Formula; Symmetry; Case; Method; Electronic contribution to the dielectric constant as entered in AMSET
BiInS3; P2_1/m; temperature: 600, bands: hse06, carriers: electrons, doping: 19; perturbation theory (r2SCAN); 9.0
Sr2SiS4; P2_1/m; -; perturbation theory (r2SCAN); 4.4
Ba3Sn2P4; P2_1/c; -; perturbation theory (r2SCAN); 8.9
CsNO3; Pmmn; -; perturbation theory (r2SCAN); 2.5
YBiSe3; R3m; -; perturbation theory (r2SCAN); 9.6
As2Se2S; C2/m; -; perturbation theory (r2SCAN); 14.4
InSiTe3; P-31m; -; perturbation theory (r2SCAN); 11.0
AlSiP; P3m1; temperature: 600, bands: hse06, carriers: electrons, doping: 19; perturbation theory (r2SCAN); 8.9
Ga4SnSe7; Pc; -; perturbation theory (r2SCAN); 6.8
Zn3In2Te6; C2; temperature: 900, bands: hse06, carriers: holes, doping: 19; perturbation theory (r2SCAN); 8.5
ZnAl2GeN4; Pmn2_1; temperature: 300, bands: hse06, carriers: electrons, doping: 19; perturbation theory (r2SCAN); 4.8
scheelite HfGeO4; -; -; perturbation theory (r2SCAN); 4.3